DFT results

Compound & Space group & Method & V/N [Å^3/atom] \\
\hline
SrY$_{2}$PdO$_{5}$ (strontium yttrium palladium oxide) & P4/mbm & DFT-r2SCAN & 13 \\
Li$_{4}$Cr$_{3}$Sn$_{5}$O$_{16}$ (lithium chromium tin oxide) & Cm & r2SCAN+U & 11 \\